{"compound": "transition state for N diffusion into Rh(111)", "system": "N areal density 1.8 nm⁻², path endpoints: lowest-energy subsurface sites ≤ 2.15 Å and 2.15–4.3 Å deep", "method": "rev-vdW-DF2", "vertical position of N above the clean surface's outermost atoms [Å]": -1.93, "nearest-neighbor N–Rh distance [Å]": 1.80, "QTAIM charge of N [e]": -0.72}
{"compound": "W(110) with subsurface interstitial N", "system": "most favorable subsurface site in the 2.15–4.3 Å depth range for the most weakly adsorbed atom at a coverage of 5.3 N atoms per nm² (3 per supercell), the rest left on the surface", "method": "rev-vdW-DF2", "vertical position of N above the clean surface's outermost atoms [Å]": -3.22, "nearest-neighbor N–W distance [Å]": 1.96, "distance between N and its nearest N neighbour in the adsorbed layer [Å]": 5.49, "QTAIM charge of N [e]": -1.54}
{"compound": "Ir(100) with subsurface interstitial N", "system": "N coverage of 1.7 atoms/nm², most favorable site 2.15 to 4.3 Å beneath the surface", "method": "rev-vdW-DF2", "remark": "the real surface reconstructs, unlike this one", "vertical position of N above the clean surface's outermost atoms [Å]": -2.72, "nearest-neighbor N–Ir distance [Å]": 1.92, "QTAIM charge of N [e]": -0.82}
{"compound": "N adatom on the Al-terminated RuAl(100) surface", "system": "adsorbate density 5.6 N nm⁻² (4/cell), lowest-energy position of the weakest-bound atom, remaining adsorbates on the surface", "method": "rev-vdW-DF2", "vertical position of N above the clean surface's outermost atoms [Å]": 0.40, "nearest-neighbor N–Al distance [Å]": 1.81, "nearest-neighbor N–Ru distance [Å]": 2.17, "distance between N and its nearest N neighbour in the adsorbed layer [Å]": 2.95, "QTAIM charge of N [e]": -1.70}